Relaxed structures from a DFT study of cyclo[C(CH3)(SiCl3)CHCHCHCH] adsorbed on Si-terminated HfSi(210) (axes b < c < a)

They can include metastable forms and reference structures, such as a clean host or a free molecule. Learned potentials proposed many of the starting structures, and made any amorphous part.

A slab (C6Cl3H7Hf48Si49), relaxed in rev-vdW-DF2 with the first 40 atoms held:
113
Lattice="14.6273 0 0 -0.3528 14.6231 0 0 0 25" pbc="T T F"
Si 0.354 1.42 6
Si 6.852 2.216 6
Si 11.236 5.076 6
Si 3.107 5.872 6
Si 7.491 8.732 6
Si 13.99 9.527 6
Si 3.746 12.387 6
Si 10.244 13.183 6
Hf 12.425 0.544 6.156
Hf 2.293 3.295 6.156
Hf 8.68 4.2 6.156
Hf 13.176 6.951 6.156
Hf 4.935 7.856 6.156
Hf 9.431 10.607 6.156
Hf 1.19 11.512 6.156
Hf 5.686 14.262 6.156
Hf 9.094 0.878 6.669
Hf 13.59 3.629 6.669
Hf 5.349 4.534 6.669
Hf 9.845 7.285 6.669
Hf 1.604 8.19 6.669
Hf 6.1 10.94 6.669
Hf 12.486 11.846 6.669
Hf 2.355 14.596 6.669
Si 4.535 1.957 6.825
Si 11.034 2.753 6.825
Si 0.79 5.613 6.825
Si 7.289 6.409 6.825
Si 11.673 9.269 6.825
Si 3.543 10.065 6.825
Si 7.928 12.925 6.825
Si -0.201 13.721 6.825
Si 4.901 0.217 8.543
Si 9.285 3.077 8.543
Si 1.156 3.873 8.543
Si 5.54 6.732 8.543
Si 12.038 7.528 8.543
Si 1.795 10.388 8.543
Si 8.293 11.184 8.543
Si 12.677 14.044 8.543
Hf 0.343 1.281 8.769
Hf 6.717 2.209 8.764
Hf 11.233 4.946 8.754
Hf 2.974 5.868 8.758
Hf 7.485 8.599 8.763
Hf 13.854 9.518 8.756
Hf 3.741 12.254 8.762
Hf 10.103 13.192 8.753
Hf 3.391 2.557 9.244
Hf 7.911 5.279 9.241
Hf 14.276 6.211 9.25
Hf 4.168 8.938 9.244
Hf 10.531 9.856 9.226
Hf 0.428 12.59 9.246
Hf 6.788 13.521 9.242
Hf 11.653 1.606 9.268
Si 13.502 3.582 9.347
Si 12.449 11.763 9.335
Si 9.057 0.795 9.408
Si 5.312 4.453 9.355
Si 9.757 7.246 9.354
Si 1.568 8.112 9.352
Si 6.015 10.901 9.35
Si 2.269 14.56 9.357
Hf 4.824 0.227 11.189
Hf 9.246 3.037 11.187
Hf 1.076 3.895 11.184
Hf 5.541 6.655 11.184
Hf 11.956 7.553 11.184
Hf 1.804 10.311 11.185
Hf 8.193 11.19 11.177
Si 10.76 11.981 11.204
Hf 12.658 13.938 11.22
Si 7.391 1.085 11.364
Si 13.847 1.947 11.361
Si 3.639 4.74 11.364
Si 10.077 5.609 11.353
Si -0.099 8.406 11.36
Si 6.336 9.242 11.364
Si 2.596 12.902 11.367
Hf 1.486 0.602 11.631
Hf 5.998 3.338 11.632
Hf 12.414 4.37 11.582
Hf 2.272 7.006 11.625
Hf 8.623 7.926 11.625
Hf 13.138 10.647 11.608
Hf 4.888 11.575 11.621
Hf 9.46 14.292 11.787
Si 6.803 13.38 12.04
Si 11.491 1.896 12.056
Si 3.413 2.41 12.061
Si 7.747 5.325 12.053
Si 14.338 6.1 12.077
Si 4.02 8.97 12.061
Si 10.556 9.722 12.056
Si 0.266 12.613 12.053
C 11.388 14.132 13.437
H 12.36 13.588 13.513
H 9.073 2.43 13.587
C 11.662 0.988 13.799
H 10.065 12.422 14.02
C 10.228 13.5 14.002
H 12.598 1.371 14.242
C 9.318 14.46 14.441
C 9.579 2.419 14.58
C 10.404 1.139 14.714
H 10.185 3.329 14.687
H 8.357 14.223 14.9
H 8.761 2.454 15.317
Si 11.024 1.078 16.522
Cl 12.118 2.781 16.916
Cl 11.898 14.089 16.856
Cl 9.45 0.967 17.84

A slab (C6Cl3H7Hf48Si49), relaxed in rev-vdW-DF2 with the first 40 atoms held:
113
Lattice="14.6273 0 0 -0.3528 14.6231 0 0 0 25" pbc="T T F"
Si 0.354 1.42 6
Si 6.852 2.216 6
Si 11.236 5.076 6
Si 3.107 5.872 6
Si 7.491 8.732 6
Si 13.99 9.527 6
Si 3.746 12.387 6
Si 10.244 13.183 6
Hf 12.425 0.544 6.156
Hf 2.293 3.295 6.156
Hf 8.68 4.2 6.156
Hf 13.176 6.951 6.156
Hf 4.935 7.856 6.156
Hf 9.431 10.607 6.156
Hf 1.19 11.512 6.156
Hf 5.686 14.262 6.156
Hf 9.094 0.878 6.669
Hf 13.59 3.629 6.669
Hf 5.349 4.534 6.669
Hf 9.845 7.285 6.669
Hf 1.604 8.19 6.669
Hf 6.1 10.94 6.669
Hf 12.486 11.846 6.669
Hf 2.355 14.596 6.669
Si 4.535 1.957 6.825
Si 11.034 2.753 6.825
Si 0.79 5.613 6.825
Si 7.289 6.409 6.825
Si 11.673 9.269 6.825
Si 3.543 10.065 6.825
Si 7.928 12.925 6.825
Si -0.201 13.721 6.825
Si 4.901 0.217 8.543
Si 9.285 3.077 8.543
Si 1.156 3.873 8.543
Si 5.54 6.732 8.543
Si 12.038 7.528 8.543
Si 1.795 10.388 8.543
Si 8.293 11.184 8.543
Si 12.677 14.044 8.543
Hf 0.35 1.284 8.758
Hf 6.72 2.206 8.765
Hf 11.234 4.942 8.758
Hf 2.971 5.865 8.761
Hf 7.488 8.596 8.761
Hf 13.851 9.525 8.761
Hf 3.741 12.252 8.757
Hf 10.108 13.179 8.759
Hf 11.66 1.621 9.239
Hf 3.39 2.554 9.245
Hf 7.913 5.28 9.246
Hf 14.273 6.211 9.245
Hf 4.166 8.934 9.245
Hf 10.528 9.868 9.246
Hf 0.423 12.591 9.241
Hf 6.785 13.521 9.236
Si 13.509 3.591 9.348
Si 6.015 10.898 9.349
Si 9.062 0.79 9.395
Si 5.311 4.451 9.353
Si 9.763 7.246 9.355
Si 1.564 8.108 9.354
Si 12.444 11.769 9.357
Si 2.271 14.556 9.352
Hf 4.812 0.223 11.184
Hf 9.286 2.998 11.189
Hf 1.069 3.882 11.185
Hf 5.546 6.644 11.187
Hf 11.949 7.541 11.188
Hf 1.801 10.301 11.185
Hf 8.198 11.19 11.179
Hf 12.68 13.963 11.195
Si 10.763 12.055 11.343
Si 7.38 1.082 11.356
Si 13.837 1.932 11.354
Si 3.638 4.736 11.367
Si 10.086 5.585 11.364
Si -0.108 8.393 11.366
Si 6.339 9.233 11.364
Si 2.595 12.893 11.358
Hf 1.493 0.6 11.622
Hf 6.003 3.337 11.626
Hf 12.378 4.264 11.617
Hf 2.257 6.991 11.626
Hf 8.631 7.916 11.628
Hf 13.138 10.647 11.623
Hf 4.874 11.557 11.619
Hf 9.4 14.317 11.762
Si 11.522 1.687 12.023
Si 0.278 12.609 12.047
Si 6.772 13.365 12.018
Si 3.413 2.409 12.059
Si 7.764 5.302 12.062
Si 14.298 6.066 12.06
Si 4.016 8.952 12.059
Si 10.55 9.732 12.064
H 12.599 14.387 13.788
H 8.147 0.166 14.227
H 9.493 12.751 14.177
H 12.425 12.719 14.43
C 9.753 13.786 14.41
C 9.208 0.221 14.468
C 12.373 13.784 14.689
C 9.847 1.354 15.096
H 9.386 2.333 15.222
C 10.98 14.176 15.185
H 13.157 14.008 15.428
C 11.095 0.991 15.506
H 11.83 1.621 16.006
Cl 10.884 11.227 16.496
Si 10.7 13.246 16.845
Cl 8.872 13.597 17.687
Cl 12.149 13.801 18.193

A slab (C6Cl3H7Hf48Si49), relaxed in rev-vdW-DF2 with the first 40 atoms held:
113
Lattice="14.6273 0 0 -0.3528 14.6231 0 0 0 25" pbc="T T F"
Si 0.354 1.42 6
Si 6.852 2.216 6
Si 11.236 5.076 6
Si 3.107 5.872 6
Si 7.491 8.732 6
Si 13.99 9.527 6
Si 3.746 12.387 6
Si 10.244 13.183 6
Hf 12.425 0.544 6.156
Hf 2.293 3.295 6.156
Hf 8.68 4.2 6.156
Hf 13.176 6.951 6.156
Hf 4.935 7.856 6.156
Hf 9.431 10.607 6.156
Hf 1.19 11.512 6.156
Hf 5.686 14.262 6.156
Hf 9.094 0.878 6.669
Hf 13.59 3.629 6.669
Hf 5.349 4.534 6.669
Hf 9.845 7.285 6.669
Hf 1.604 8.19 6.669
Hf 6.1 10.94 6.669
Hf 12.486 11.846 6.669
Hf 2.355 14.596 6.669
Si 4.535 1.957 6.825
Si 11.034 2.753 6.825
Si 0.79 5.613 6.825
Si 7.289 6.409 6.825
Si 11.673 9.269 6.825
Si 3.543 10.065 6.825
Si 7.928 12.925 6.825
Si -0.201 13.721 6.825
Si 4.901 0.217 8.543
Si 9.285 3.077 8.543
Si 1.156 3.873 8.543
Si 5.54 6.732 8.543
Si 12.038 7.528 8.543
Si 1.795 10.388 8.543
Si 8.293 11.184 8.543
Si 12.677 14.044 8.543
Hf 0.351 1.284 8.761
Hf 6.717 2.207 8.757
Hf 11.23 4.943 8.765
Hf 2.972 5.865 8.761
Hf 7.49 8.595 8.759
Hf 13.856 9.522 8.758
Hf 3.747 12.249 8.761
Hf 10.108 13.176 8.758
Hf 11.658 1.623 9.245
Hf 3.39 2.552 9.245
Hf 7.912 5.281 9.235
Hf 14.274 6.21 9.246
Hf 4.17 8.935 9.246
Hf 10.525 9.867 9.239
Hf 0.424 12.59 9.245
Hf 6.783 13.521 9.242
Si 5.309 4.448 9.349
Si 12.45 11.763 9.348
Si 9.056 0.793 9.352
Si 13.508 3.589 9.353
Si 9.757 7.25 9.395
Si 1.567 8.107 9.355
Si 6.024 10.896 9.357
Si 2.274 14.554 9.354
Hf 4.813 0.22 11.186
Hf 9.293 2.987 11.184
Hf 1.067 3.877 11.187
Hf 5.548 6.637 11.179
Hf 11.959 7.528 11.19
Hf 1.809 10.299 11.188
Hf 8.211 11.184 11.194
Hf 12.688 13.957 11.185
Si 6.351 9.222 11.344
Si 7.385 1.076 11.359
Si 13.832 1.923 11.367
Si 3.636 4.732 11.365
Si 10.089 5.575 11.355
Si -0.102 8.39 11.365
Si 10.783 12.051 11.355
Si 2.599 12.889 11.367
Hf 1.493 0.597 11.626
Hf 5.995 3.323 11.618
Hf 12.377 4.253 11.626
Hf 2.264 6.991 11.628
Hf 13.15 10.649 11.617
Hf 4.886 11.562 11.623
Hf 9.397 14.302 11.622
Hf 8.645 7.913 11.761
Si 7.756 5.263 12.016
Si 10.593 9.731 12.026
Si 6.805 13.375 12.048
Si 11.511 1.641 12.059
Si 3.41 2.402 12.059
Si 14.299 6.062 12.062
Si 4.033 8.953 12.064
Si 0.278 12.612 12.06
H 8.601 11.089 13.811
H 9.172 6.299 14.218
H 7.076 7.925 14.175
C 8.101 8.22 14.413
C 9.19 7.36 14.467
H 6.941 10.853 14.451
C 8.008 10.836 14.711
C 10.298 8.033 15.102
H 11.292 7.605 15.228
C 8.446 9.454 15.199
C 9.891 9.264 15.521
H 8.203 11.622 15.455
H 10.492 10.017 16.029
Cl 5.502 9.243 16.51
Si 7.526 9.127 16.856
Cl 7.939 7.304 17.68
Cl 8.032 10.579 18.219

A slab (C6Cl3H7Hf48Si49), relaxed in rev-vdW-DF2 with the first 40 atoms held:
113
Lattice="14.6273 0 0 -0.3528 14.6231 0 0 0 25" pbc="T T F"
Si 0.354 1.42 6
Si 6.852 2.216 6
Si 11.236 5.076 6
Si 3.107 5.872 6
Si 7.491 8.732 6
Si 13.99 9.527 6
Si 3.746 12.387 6
Si 10.244 13.183 6
Hf 12.425 0.544 6.156
Hf 2.293 3.295 6.156
Hf 8.68 4.2 6.156
Hf 13.176 6.951 6.156
Hf 4.935 7.856 6.156
Hf 9.431 10.607 6.156
Hf 1.19 11.512 6.156
Hf 5.686 14.262 6.156
Hf 9.094 0.878 6.669
Hf 13.59 3.629 6.669
Hf 5.349 4.534 6.669
Hf 9.845 7.285 6.669
Hf 1.604 8.19 6.669
Hf 6.1 10.94 6.669
Hf 12.486 11.846 6.669
Hf 2.355 14.596 6.669
Si 4.535 1.957 6.825
Si 11.034 2.753 6.825
Si 0.79 5.613 6.825
Si 7.289 6.409 6.825
Si 11.673 9.269 6.825
Si 3.543 10.065 6.825
Si 7.928 12.925 6.825
Si -0.201 13.721 6.825
Si 4.901 0.217 8.543
Si 9.285 3.077 8.543
Si 1.156 3.873 8.543
Si 5.54 6.732 8.543
Si 12.038 7.528 8.543
Si 1.795 10.388 8.543
Si 8.293 11.184 8.543
Si 12.677 14.044 8.543
Hf 0.361 1.281 8.745
Hf 6.717 2.209 8.758
Hf 11.235 4.938 8.76
Hf 2.968 5.869 8.761
Hf 7.493 8.599 8.756
Hf 13.855 9.523 8.759
Hf 3.748 12.25 8.76
Hf 10.108 13.179 8.762
Hf 11.655 1.629 9.235
Hf 7.908 5.276 9.244
Hf 14.273 6.218 9.249
Hf 4.171 8.934 9.243
Hf 10.529 9.866 9.243
Hf 0.421 12.591 9.239
Hf 6.781 13.526 9.239
Hf 3.366 2.55 9.261
Si 13.512 3.597 9.345
Si 9.054 0.797 9.353
Si 5.304 4.443 9.373
Si 9.767 7.244 9.35
Si 1.567 8.109 9.353
Si 6.022 10.9 9.351
Si 12.445 11.762 9.351
Si 2.281 14.543 9.384
Hf 4.817 0.207 11.239
Si 13.809 1.935 11.236
Hf 9.308 2.993 11.183
Hf 1.079 3.908 11.192
Hf 5.567 6.665 11.182
Hf 11.957 7.536 11.185
Hf 1.806 10.303 11.184
Hf 8.216 11.189 11.181
Hf 12.685 13.949 11.175
Si 7.391 1.079 11.344
Si 3.664 4.783 11.332
Si 10.1 5.585 11.362
Si -0.102 8.393 11.359
Si 6.35 9.243 11.364
Si 10.781 12.05 11.369
Si 2.597 12.888 11.359
Hf 12.383 4.259 11.62
Hf 2.261 7.001 11.626
Hf 8.642 7.922 11.621
Hf 13.142 10.645 11.62
Hf 4.89 11.566 11.619
Hf 9.406 14.306 11.623
Hf 6.046 3.358 11.698
Hf 1.472 0.593 11.781
Si 3.474 2.434 12.007
Si 7.794 5.339 12.04
Si 6.832 13.361 12.03
Si 11.528 1.646 12.055
Si 14.3 6.069 12.066
Si 4.028 8.959 12.061
Si 10.562 9.721 12.059
Si 0.275 12.591 12.05
H 0.256 1.305 13.447
H 1.423 3.456 13.446
C 2.122 2.56 13.534
C 1.31 1.285 13.864
Cl 4.761 0.105 14.352
Cl 6.257 3.174 14.354
H 3.621 4.867 14.398
C 2.893 2.859 14.891
Si 4.606 2.036 15.076
C 3.034 4.357 15.178
H 2.03 4.811 15.21
C 1.285 1.174 15.303
H 0.641 0.463 15.822
C 2.109 2.058 15.911
H 3.518 4.537 16.15
H 2.286 2.14 16.982
Cl 5.11 1.933 17.074
